CH3C(CH)OH(a) → CH3C(CH)O(a) + H(a) on the Si-terminated (111) face of CoSi2
functional: rev-vdW-DF2
remark: this method missed its lab check
reaction barrier measured from the adsorbed reactant: 0.47 eV

N(CH3)2 ligand transfer from adsorbed Ti(N(CH3)2)Cl2 to the Al-terminated γ-TiAl(110) surface to leave adsorbed TiCl2
functional: RPBE//rev-vdW-DF2
remark: this method puts whole depositions too far uphill; may include the slab's own magnetism
reaction energy relative to isolated adsorbed species, without coadsorbate interactions: 0.21 eV

gaseous ZnCl(StBu)⁺, doublet, cation of: (tert-butanethiolato)chlorozinc
functional: ωB97X-D3(BJ)
stockholder (Hirshfeld) charge on Zn: 0.59 e
stockholder (Hirshfeld) charge on Cl: -0.20 e
Hirshfeld charge on the tert-butanethiolato ligand: 0.60 e
unpaired spin population on zinc from Hirshfeld analysis: 0.03
unpaired spin population on chlorine from Hirshfeld analysis: 0.00
Hirshfeld spin population on the tert-butanethiolato ligand: 0.96

Mg substituting for Sc at the Σ5 (210)[001] symmetric tilt grain boundary in L12 Al3Sc, 0.89 at/nm² of solute
functional: PBEsol + Landauer transport
remark: the same calculation in r2SCAN missed its lab check on pure metals' clean boundaries; may not be converged
Δγ_GB (specific resistance change from the clean GB): 0.22 fΩ m²
area-specific resistance: 1.70 fΩ m²
average probability of electron reflection: 49.7 %
specific Landauer conductance (per unit area): 0.2914 ×10¹⁵ S/m²

isolated neutral Re–Re atom pair, pair potential normalized to the Coulomb repulsion of the bare nuclei, lowest electronic state obtained
functional: scalar-relativistic r2SCAN
remark: not checked against measurements; lacks spin-orbit coupling, which matters here
Coulomb screening factor for atoms 1.1 Å apart: 0.00224
Coulomb screening factor for atoms 1.2 Å apart: 0.00145
Coulomb screening factor for atoms 1.3 Å apart: 0.000916
Coulomb screening factor for atoms 1.4 Å apart: 0.000549
Coulomb screening factor for atoms 1.5 Å apart: 0.000303
Coulomb screening factor for atoms 1.6 Å apart: 0.000142

elementary step Ti(NH3)Cl4* → Ti(NH2)Cl4* + H* at the N/Ti-terminated (100) surface of TiN
functional: optB88-vdW//rev-vdW-DF2
remark: this method puts whole depositions too far uphill
reaction energy relative to isolated adsorbed species, without coadsorbate interactions: 0.81 eV

a free-standing (-111) film of 3 cation layers cut from monoclinic (P21/c) HfO2, in-plane lattice relaxed, with areas as cut, bare
functional: r2SCAN+rVV10
remark: not checked against measurements; the k-mesh can miss a band edge
EA (bulk band edge, mean of both faces): 2.71 eV

C [Fd-3m], compressive loading in the [111] direction, uniaxial stress state
functional: DFT-PBEsol
remark: not checked against measurements
ideal strength in compression (first peak of true stress vs. strain): 520.4 GPa
engineering compressive strain at the ideal compressive strength: 26.7 %

3C-SiC, Bi_C
functional: DFT-HSE06
remark: spin-orbit coupling matters here, and is left out; a charge may not be stable; this method missed its lab check
transition level ε(+2/+1) measured from the VBM: 0.06 eV
transition level ε(+2/+1) measured down from the CBM: 2.16 eV

antimony-doped Hf0.5Zr0.5O2 in the polar Pca2_1 phase, Sb on 6.25% of cation sites with compensating V_O on 1.56% of O sites, cell and ions relaxed to zero stress, single Hf15Zr15Sb2O63 SQS cell
functional: DFT-HSE06
remark: not checked against measurements
lattice parameter a: 5.285 angstrom
lattice parameter b: 5.056 angstrom
cell parameter c: 5.091 angstrom

gas-phase reaction Zr(NMe2)3(OiPr) → Zr(NMe2)3(OH) + propene
functional: PBE0-D3(BJ)
remark: not checked against measurements
298 K reaction enthalpy: 80.0 kJ mol⁻¹
entropy of reaction, ΔS_rxn (T = 298 K, P = 1 bar): 195 J/(mol K)

beta-Si3N4 [P63/m], vacancy of Si, charge -1, spin 1/2, about C1 symmetry, nucleus: N with 1 N at 1.50 Å and 2 Si at 1.73 to 1.77 Å, part of the defect, 4.01 Å from the atom with the most spin
functional: DFT-HSE06
isotropic part of the nitrogen-14 hyperfine tensor: -0.18 MHz
dipolar hyperfine coupling T of ¹⁴N (A∥ = A_iso + 2T): 0.09 MHz
e²Qq/h (¹⁴N): 6.91 MHz
electric field gradient asymmetry parameter: 0.81
∫(ρ↑ − ρ↓) dV over the atom's Voronoi cell: 0.000 electrons

initially bare Cu(111), after adsorbing 18.2 O per nm², reaction H2O(g) → O(surface) + H2(g), 0.66 nm² cell
functional: rev-vdW-DF2//r2SCAN+rVV10
remark: r2SCAN+rVV10 missed its lab check; a rebuilt layer, which a real surface needn't reach; r2SCAN+rVV10's magnetism here may be an artefact
ΔE_r averaged over coverage from 0 to this value: 1.04 eV

amorphous GaZnO_x (Ga/Zn = 1/5), Zn atom (neighbours O at 1.81, 1.86 and 2.03 Å; nearest metal Zn at 2.76 Å; 4.17 Å from the defect) at an O vacancy (charge +1; the missing O was bonded to 4 Zn; nearest metals Zn at 1.8 Å, Zn at 1.9 Å, Zn at 2.0 Å, Zn at 2.4 Å and Zn at 3.1 Å)
functional: HSE06 on r2SCAN geometries
remark: not checked against measurements; a learned potential made the glass; the isotropic part lacks core polarization; this form is never the stable one in HSE06
isotropic value of the ⁶⁷Zn hyperfine A tensor: 19.8 MHz
smallest-magnitude ⁶⁷Zn A-tensor principal component: 19.4 MHz
principal ⁶⁷Zn hyperfine coupling constant of intermediate magnitude: 19.5 MHz
largest-magnitude ⁶⁷Zn A-tensor principal component: 20.6 MHz

monoclinic ZrO2, Au_i
functional: r2SCAN with HSE06 band edges
remark: a lower state may be missing; spin-orbit coupling matters here, and is left out; less sure for a partly filled d or f shell; the carriers may be the host's own; an unsure finite-size correction; the host's gap may be too narrow
transition level ε(+3/+1) measured from the VBM: 2.18 eV
transition level ε(+3/+1) measured down from the CBM: 3.02 eV

gas-phase oxidative addition WCp2 + SiH2Cl2 → WH(SiHCl2)Cp2
functional: ωB97M-V//ωB97X-D3(BJ)
remark: this method missed its lab check on activation energies; spin-contaminated; strong spin-orbit coupling is left out
activation enthalpy ΔH‡ at 298 K for the singlet pathway from isolated reactants: 16.5 kJ mol⁻¹